Simulation summary

solid In2(C10H22N2O2)(iPr)4 (C10H22N2O2 has SMILES CC(C)(C)N([O-])CCN([O-])C(C)(C)C), molecular solid, space group: P21/c, formula units per primitive cell: 4, packing: hypothetical, from the Ga analog; r2SCAN-D4//rev-vdW-DF2 (remark: the same calculation in rev-vdW-DF2 missed its lab check on differences between like compounds; the real compound may be bridged, and far less volatile); E_sub (no ZPE or thermal corrections) 125.1 kJ/mol; ΔH_sub(298 K) estimated as ΔE_static − 2RT 120.1 kJ/mol; D4 London dispersion contribution to the sublimation energy (no vibrations) 91.0 kJ/mol
ligand-exchange pathway from Al(CH3)2Cl + SiH(CH3)3 to AlH(CH3)2 + SiCl(CH3)3 in the gas phase; ωB97M-V//ωB97X-D3(BJ) (remark: not checked against measurements); activation enthalpy at 298 K relative to the separated reactants on the singlet surface 64.8 kJ/mol
gas-phase addition MoO2(acac)2 + BCl3 → MoO(BCl2O)(acac)2Cl, acac: acetylacetonate; PW6B95-D3(BJ)//ωB97X-D3(BJ) (remark: not checked against measurements); 298 K reaction enthalpy -30.2 kJ/mol
dissociation of adsorbed HI into adsorbed H and I on Mo(110) with 10.7 preadsorbed F atoms per nm², supercell area of 1.12 nm²; rev-vdW-DF2 (remark: this method missed its lab check on clean surfaces' barriers; the layer has a lower arrangement that the search missed; the layer rearranges into a higher form than its reference, and a lower one may exist; the saddle is mainly another motion than the bond's breaking; the clean surface's value is doubtful; the top lies below the separated reactants or products); transition-state destabilisation relative to the clean surface, both energies referenced to the gas (positive = less stable) 0.27 eV
the reaction Mo((CH3)3CN)2(N(CH3)2)2* → Mo((CH3)3CN)2(CH3NCH2)(N(CH3)2)* + H* on Si-terminated tetragonal MoSi2(112) precovered with 3.6 I per nm², 1.65 nm² cell; rev-vdW-DF2 (remark: this method missed its lab check on clean surfaces' barriers; it binds differently on the clean surface); transition-state destabilisation relative to the clean surface, both energies referenced to the gas (positive = less stable) 0.74 eV
F-terminated Si(100)-(2×1) (one F per dimer atom), F atom (in F4S, which has no bond to the surface; bonded to S; F-S 1.55 Å; one of 2 alike) of reacted SF6 (split into F4S (with no bond to the surface) and 2 × F (on Si)), θ = 0.85 nm⁻²; r2SCAN on r2SCAN+rVV10 geometries (remark: other products may be lower); ground-state QTAIM charge of F -0.66 e
SiHCl3* dissociation into SiCl3* and H* on Si-terminated Mo3Si(110) with 8.9 preadsorbed C atoms per nm², supercell area of 1.35 nm²; harmonic transition-state theory on RPBE//rev-vdW-DF2 (remark: the surface itself rearranges; may include a further rebuilding of the surface; the reactant is unbound in this method, so this means little); lg(k_fwd/s⁻¹) at 200 °C 5.8; lg(k_fwd/s⁻¹) at 300 °C 6.9; lg(k_fwd/s⁻¹) at 400 °C 7.7
rhombohedral YOF in R-3m, #166, substitutional nickel impurity at the yttrium site (NiY); DD-RSH-CAM (remark: less sure for a partly filled d or f shell; the carriers may be the host's own; a charge may not be stable; the host's gap may be too wide; this method missed its lab check); (0/2+) charge transition level above the VBM 2.64 eV; (0/2+) charge transition level below the CBM 5.88 eV; (3-/2-) charge transition level above the VBM 8.18 eV; (3-/2-) charge transition level below the CBM 0.34 eV
hydroxyl-terminated α-Al2O3(0001) (15.3 μ-OH/nm²), band of the bend of OH bonded to two Al (the 2nd highest in wavenumber of 3 such; one mode per cell) at the reacting site after the step O-H* + (O)2HfCl2* → (O)3HfCl* + HCl (earlier: HfCl4 binds at O-H and loses Cl as HCl, then the grafted group loses Cl as HCl to another O-H), 1.4 nm² surface cell; DFT (PBEsol) (remark: such values missed their lab check in r2SCAN+rVV10; the product may have lower forms); band position (harmonic approximation) 823 cm^-1
HfB2 in P6/mmm, #191, AlB2 prototype, [10-10] tensile loading, all other stresses zero; r2SCAN meta-GGA; relative change in volume ΔV/V0 under 12.5% tensile strain 7.4 %; relative change in volume ΔV/V0 under 13.8% tensile strain 7.9 %; relative change in volume ΔV/V0 under 15% tensile strain 8.5 %
aqueous oxidation of the Ge-Ge bond of GeH3-GeH3 (a cluster model of germanium) by H2O2 with F⁻, 3 additional explicit water molecules, 1 M preassociated etchant, single-step oxidation; B3LYP-D4/C-PCM (remark: this method missed its lab check; ωB97M-V's barriers for Ge and SiGe are far above those from measured etch rates); G(top) − G(bottom) at 25 °C for the two points that set the ωB97M-V barrier 151.5 kJ/mol
BPSG with an atomic ratio B:P:Si = 3:2:14 (modeled as Si28B6P4O75), reaction Si-O + HCl → Si-Cl + H-O of one molecule with one Si-O bond, for one representative 1.61 Å Si–O bond, attacked Si coordinated by 4 O, leaving O by 2 Si, Si–O–Si angle 147°; r2SCAN on r2SCAN+rVV10 geometries (remark: not checked against measurements; the glass is a bond-switching model); energy of the unreacted molecule adjacent to the bond vs. the isolated molecule and guest-free glass -0.14 eV
monoclinic HfO2 in P21/c, #14, tantalum-nitrogen pair (TaHf–NO), O site with 3 Hf ligands, mean bond length 2.08 Å, net spin moment 1 μB when the charge is +3 and 0 μB when it is +2, metastable geometry at charge +3; HSE06 hybrid DFT (remark: one charge is never the lowest (negative U); the pair isn't bound at some charges; the host also self-traps holes; such energies were too low in their lab check); optical ionization energy (vertical) for hole detrapping from charge +3 2.64 eV
H-covered Ge(001)-2×1, reaction SnH4(g) + H* → SnH3* + H2(g) (exchange with a surface group; the two bonds swap partners) at a surface Ge atom, 2.56 nm² cell; RPBE//r2SCAN+rVV10 (remark: not checked against measurements); adsorption energy before reaction (negative if bound) 0.21 eV; E_rxn (separated products vs. separated reactants) -0.42 eV; E_rxn with the gaseous product still adsorbed, relative to the separated reactants -0.43 eV; desorption energy E_des (gaseous product) 0.01 eV
Ga2O3(010) (β phase, bare surface), reaction Ga(dmae)* + Hdmae(g) → Ga(dmae)2* + H* (on O) (dmae = 2-dimethylaminoethoxide) at a top Ga atom (originally bonded to 3 O), 1.37 nm² supercell; RPBE//r2SCAN+rVV10 (remark: not checked against measurements; the surface is metastable, as it has a lower form); ΔE_rxn for the ligand-uptake step -0.92 eV
Si2N2O in Cmc21, N on O's site next to N on O's site, charge -1, spin 1/2, about Cs symmetry, nucleus: Si with 4 N at 1.70 to 1.73 Å, 1.7 Å from the atom with the most spin, mean of 2 alike; DD-PBE0 on HSE06 geometries (remark: this charge is never the stable one); local spin population from Voronoi analysis 0.002 electrons
*IrCl(CO)3 → *Ir(CO)3 + *Cl on Ir(111) predosed with silicon to 7.8 atoms nm⁻², supercell area of 1.03 nm²; r2SCAN+rVV10//rev-vdW-DF2 (remark: the same calculation in rev-vdW-DF2 missed its lab check on clean surfaces' barriers; the surface itself rearranges); Ea,app (from the gas-phase reactant) -3.20 eV; transition-state destabilisation relative to the clean surface, both energies referenced to the gas (positive = less stable) 0.56 eV
amorphous mixed oxide of indium, gallium and zinc in the atomic proportions 10:1:1, O atom (bonded to 3 In and 1 Zn; 3.85 Å from the defect) at an O vacancy holding one H (charge +1; as H on metal; the missing O was bonded to 2 Ga and 1 Zn; nearest metals Ga at 1.8 Å, Zn at 1.9 Å, Ga at 2.8 Å, Ga at 3.2 Å and In at 3.5 Å); r2SCAN meta-GGA (remark: not checked against measurements; a learned potential made the glass; without the cell's charged background, about 0.2 eV higher per unit of positive charge; with the core hole its sign may differ); O 1s BE shift (initial state only) vs. mean O BE of the defect-free film -0.03 eV; initial-state oxygen 1s core-electron binding energy minus that of the same atom without the defect -0.13 eV
AlAs in F-43m, #216, Fe_Al substitutional defect at a 90° Shockley partial with As core, Burgers vector 1/6⟨112⟩, line along ⟨110⟩, glide plane (111), core structure: glide set, with the double-period reconstruction, one defect per 16.1 Å of line; r2SCAN meta-GGA (remark: this method missed its lab check in Si; includes the potential of a charged line, which depends on the cell); dislocation binding energy for a Fermi level 0.78 eV above the valence band maximum, positive if attractive 0.70 eV; dislocation binding energy for a Fermi level 1.18 eV above the valence band maximum, positive if attractive 0.90 eV
Mg3CdTe4 in P-43m, #215, substitutional lead impurity at the cadmium site (PbCd), alloy with an ordered atomic arrangement; DD-RSH-CAM; d_min(Pb–Te), q = +2 2.87 angstrom; Pb displacement from the ideal lattice site, charge state +2 0.00 angstrom; d_min(Pb–Te), q = +1 2.99 angstrom; Pb displacement from the ideal lattice site, charge state +1 0.01 angstrom; d_min(Pb–Te), q = 0 3.07 angstrom; Pb displacement from the ideal lattice site, charge state 0 0.01 angstrom
solid Hf(C8H16NO)4 (C8H16NO has SMILES CC(C)N=C([O-])C(C)(C)C), molecular crystal, space group Cc, 2 formula units per primitive cell, hypothetical packing copied from the Zr analogue; rev-vdW-DF2; mean Hf-O bond length 2.198 angstrom; mean Hf-N bond length 2.289 angstrom; smallest intermolecular H–H separation 2.19 angstrom; shortest intermolecular C···H distance 2.86 angstrom; smallest intermolecular C–C separation 3.50 angstrom
Y2Si2O7 glass, one Ar atom, most favorable site in one cell, center to nearest glass atom 2.46 Å before insertion, shortest contact after insertion 2.72 Å for Ar–O, no thermal motion; r2SCAN+rVV10 (remark: a learned potential made the glass; bonds of the glass change); highest harmonic frequency from the guest-only partial Hessian 190 cm^-1; 2nd highest harmonic vibrational wavenumber of the guest in the rigid glass 170 cm^-1; 3rd highest harmonic normal-mode frequency of the gas species with the glass network fixed 150 cm^-1
gaseous HgI2 in the saturated vapor over solid HgI2, layered structure, space group P42/nmc, 8 formula units per primitive cell; rev-vdW-DF2 (remark: this method missed its lab check on differences between like compounds; melting and decomposition are ignored; this functional's sublimation energies depend on the pseudopotentials); gas-phase mole fraction at the 1 Torr saturation temperature 1
Ru(10-10) slab with a single Sc-for-Ru substitution at 0.7 Å depth; BEEF-vdW on rescaled rev-vdW-DF2 geometries (remark: the same calculation in rev-vdW-DF2 missed its lab check on pure metals); substitution energy of Sc for Ru relative to bulk Sc and bulk Ru -1.39 eV; segregation energy ΔE_seg referenced to a like site 4.6 Å beneath the surface (negative values favour this site) -0.98 eV